Calculated properties

r2SCAN on r2SCAN+rVV10 geometries predicts that the reaction Ge-S + H2S → Ge-SH + H-S of one molecule with one Ge-S bond in GeS<sub>2</sub> with an amorphous structure (local geometry of one site selected for a low transition state: Ge–S 2.14 Å, Ge–S–Ge 100°, 3 S nearest neighbours at the attacked Ge, 2 Ge at the leaving S) (remark: not checked against measurements; a learned potential made the glass) has an energy of the molecule beside the bond before it reacts (relative to the free gas and the empty glass) of -0.81 eV. PBE0-D3(BJ) on r2SCAN+rVV10 geometries predicts that the reaction Ge-Se + H2S → Ge-SH + H-Se of one molecule with one Ge-Se bond in GeSe<sub>2</sub> with an amorphous structure (for one 2.38 Å Ge–Se bond selected for low product energy, attacked Ge coordinated by 4 Se, leaving Se by 2 Ge, Ge–Se–Ge angle 81°) (remark: not checked against measurements; a learned potential made the glass) has an energy of the molecule beside the bond before it reacts (relative to the free gas and the empty glass) of -0.50 eV. r2SCAN on r2SCAN+rVV10 geometries predicts that the reaction P-O + CH3OH → P-OCH3 + H-O of one molecule with one P-O bond in borophosphosilicate glass with three B and two P to 14 Si (modelled as Si28B6P4O75) (at one 1.57 Å bond picked for a low product, with the attacked P bonded to 4 O, and the leaving O to 1 P and 1 Si at an angle of 151° to the bond) (remark: not checked against measurements; the glass is a bond-switching model) has an energy of the molecule beside the bond before it reacts (relative to the free gas and the empty glass) of -0.28 eV. r2SCAN on r2SCAN+rVV10 geometries predicts that the reaction Si-O + HF → Si-F + H-O of one molecule with one Si-O bond in Y<sub>2</sub>Si<sub>2</sub>O<sub>7</sub> with an amorphous structure (at a typical Si–O–Si linkage of 123°, breaking bond 1.67 Å, target Si bonded to 4 O, leaving O to 2 Si) (remark: not checked against measurements; a learned potential made the glass; the search is unsure in glasses with a metal) has an energy of the molecule beside the bond before it reacts (relative to the free gas and the empty glass) of -0.85 eV. PBE0-D3(BJ) on r2SCAN+rVV10 geometries predicts that the reaction B-N + HCl → B-Cl + H-N of one molecule with one B-N bond in sp²-hybridized amorphous BN (at a typical 1.44 Å bond making B–N–B angles of 110° and 119°, target B bonded to 3 N, leaving N to 3 B) (remark: not checked against measurements; the glass is a bond-switching model) has an energy of the molecule beside the bond before it reacts (relative to the free gas and the empty glass) of 0.26 eV. rev-vdW-DF2 on r2SCAN+rVV10 geometries gives the reaction Si-O + HBr → Si-Br + H-O of one molecule with one Si-O bond in amorphous SiOₓ with x = 1.75 (modelled as Si40O70) (at one 1.62 Å bond picked as typical, with the attacked Si bonded to 4 O, and the leaving O to 2 Si at an angle of 127° to the bond) (remark: not checked against measurements; the glass is a bond-switching model) an energy of the molecule beside the bond before it reacts (relative to the free gas and the empty glass) of -0.05 eV. r2SCAN+rVV10 predicts that the reaction P=O + H2 → P(H)-OH of one molecule with one P=O bond in phosphosilicate glass with one P to eight Si (modelled as Si32P4O74) (at one 1.45 Å bond picked for a low transition state, with the attacked P bonded to 4 O, and the double bond's O to 1 P) (remark: not checked against measurements; the glass is a bond-switching model) has an energy of the molecule beside the bond before it reacts (relative to the free gas and the empty glass) of 0.15 eV. r2SCAN on r2SCAN+rVV10 geometries gives the reaction Sn-O + NH3 → Sn-NH2 + H-O of one molecule with one Sn-O bond in ZnSnO<sub>3</sub> with an amorphous structure (one scissile bond (1.96 Å, chosen for a low TS), attacked Sn center bound to 5 O, leaving-group O to 1 Sn and 2 Zn at 110° and 112° to the scissile bond) (remark: not checked against measurements; a learned potential made the glass; other bonds change too; the search is unsure in glasses with a metal; includes a lasting rearrangement of the glass) an energy of the molecule beside the bond before it reacts (relative to the free gas and the empty glass) of 0.82 eV.